Calculated properties

IrSi in Pnma, interstitial F, F takes a site of Si and pushes that atom out, under 1 bar of F2, if no compound forms | r²SCAN (remark: not checked against measurements) | base-10 logarithm of the solid solubility of fluorine at 100 °C in atoms per matrix atom: -11.0 | base-10 logarithm of the solid solubility of fluorine at 400 °C in atoms per matrix atom: -8.0 | base-10 logarithm of the solid solubility of fluorine at 800 °C in atoms per matrix atom: -6.6